Calculated properties

When the (100) surface of NaFe2Sb2 [I4/mmm] (3.5 Å film) is calculated with GGA-PBEsol, the density of states N(E) averaged over approximately E_F ± 0.2 eV is 0.494 states/eV per atom, the spin polarisation of the electronic states near the Fermi level is -77.37 % and the highest spin magnetic moment among all atomic sites is 2.434 μ_B.

When the Ca2Ag6Zn (10-10) surface [No. 164] (10.1 Å film) is calculated with GGA-PBEsol (remark: doubtful), the density of states N(E) averaged over approximately E_F ± 0.2 eV is 0.421 states/eV per atom.

We ran DFT-LDA on the Ta2Mo3 (110) surface [No. 123] (9.0 Å film) (remark: doubtful) and found that its density of states N(E) averaged over approximately E_F ± 0.2 eV is 0.724 states/eV per atom.

We ran r2SCAN meta-GGA on the (001) surface of TiPdP [Pnma] (3.6 Å film) and found that its density of states N(E) averaged over approximately E_F ± 0.2 eV is 0.917 states/eV per atom.

We ran HSE06 hybrid DFT on Cr3Fe [No. 166] and found that its density of states N(E) averaged over approximately E_F ± 0.2 eV is 0.445 states/eV per atom, its spin polarisation of the electronic states near the Fermi level is 18.61 % and its highest spin magnetic moment among all atomic sites is 3.027 μ_B.

We ran r²SCAN+D3(BJ)-ATM on the ScV2Ga4 (101) surface [No. 139] (4.0 Å film) and found that its density of states N(E) averaged over approximately E_F ± 0.2 eV is 0.864 states/eV per atom.

We ran r2SCAN meta-GGA on the Zr2BN (001) surface [No. 63] (6.4 Å film) and found that its density of states N(E) averaged over approximately E_F ± 0.2 eV is 0.473 states/eV per atom.

When a thin film exposing the (010) face of PtCoGe (about 9 Å thick (on the ordered crystal's own axes), with Ir for the outermost Co) is calculated with GGA-PBEsol, the density of states N(E) averaged over approximately E_F ± 0.2 eV is 0.748 states/eV per atom.

When a thin film exposing the (100) face of YNi2Sb2 (about 9 Å thick (on the ordered crystal's own axes), with Cu for the outermost Ni) is calculated with HSEsol, the density of states N(E) averaged over approximately E_F ± 0.2 eV is 0.396 states/eV per atom.

When the CoAl3 (0001) surface [No. 194] (7.5 Å film) is calculated with rVV10, the density of states N(E) averaged over approximately E_F ± 0.2 eV is 0.613 states/eV per atom.

When the YNbSi (100) surface [No. 129] (7.9 Å film) is calculated with GGA-PBEsol, the density of states N(E) averaged over approximately E_F ± 0.2 eV is 0.989 states/eV per atom.

We ran GGA-PBEsol on the Rh2Pt (110) surface [No. 139] (9.5 Å film) and found that its density of states N(E) averaged over approximately E_F ± 0.2 eV is 1.732 states/eV per atom.